{"compound": "LiNbO3-type zinc metatitanate", "system": "lead-for-titanium substitution, 1 in 8", "method": "DFT-PBEsol", "substitution energy [eV]": 7.14}
{"compound": "La2Pd2SiGe3", "space_group": "Amm2", "method": "r2SCAN+SOC", "remark": "doubtful: it includes the strain energy of another functional's geometry", "formation energy [eV/atom]": -0.88}
{"compound": "PdAuSn", "space_group": "I4mm", "system": "(110) surface, 7.5 Å film", "method": "DFT (LDA)", "remark": "doubtful: it includes the strain energy of another functional's geometry", "surface energy [J/m2]": 0.82}
{"compound": "Rh5NiIn6", "space_group": "P2/m", "system": "(001) surface, 20.5 Å film", "method": "r2SCAN+rVV10", "surface energy [J/m2]": 1.44}
{"compound": "Cu₄Ag(110) surface", "space_group": "I4/mmm", "system": "7.5 Å film", "method": "DFT-PBEsol", "surface energy [J/m2]": 1.54}
{"compound": "Ca₄N₂BrI", "space_group": "R-3m", "system": "tellurium-for-bromine substitution, 1 in 4", "method": "AM05", "remark": "doubtful: the moment doesn't fit the electron count, so bands are partly filled on this k-mesh", "net spin moment of the cell [μB]": 0.535, "largest spin moment on one atom [μB]": 0.081}
{"compound": "K₂MnCl₆ (potassium hexachloromanganate(IV))", "space_group": "Fm-3m", "lab value": "a = 9.645 Å (K2PtCl6 type, X-ray powder diffraction)", "method": "DFT (r2SCAN)", "lattice constant a [Å]": 9.674}
{"compound": "Ge₃P₄", "space_group": "P-43m", "system": "neutral germanium antisite on the phosphorus site, 28-atom cell, Ge-rich", "method": "DFT (LDA)", "remark": "doubtful: it includes the strain energy of another functional's geometry", "formation energy [eV]": 0.64}